First-principles data

With DFT-r2SCAN, we obtain for NiAs-type AlAs a real part of the relative permittivity at 633 nm of 35 and an ε″(633 nm) of 22.
With DFT-r2SCAN, we obtain for Pd$_7$AuSe$_2$ [I4/mmm, no. 139] a N(E$_F$) with SOC of 0.76 per eV per atom.
With DFT-r2SCAN, we obtain for HfTiPdAg [P4mm] an average QTAIM charge of Hf of 0.88 e, an average QTAIM charge of Ti of 0.83 e, an average QTAIM charge of Pd of -1.04 e and an average QTAIM charge of Ag of -0.67 e.
With DFT-r2SCAN, we obtain for AgMn$_3$Sn$_2$S$_8$ [R3m, no. 160] a d ln M/d ln V of 0.28 and a hydrostatic bulk modulus of 68.5 GPa.